First-principles data

Crystal & Symmetry & System & Functional & Near-Fermi-level density of states (DOS, window half-width ≈ 0.2 eV) [states/eV per atom] \\
\hline
BaRhSnGe$_{2}$ & I4mm & same cell size and shape as BaNiSnGe$_{2}$ & WC & 0.351 \\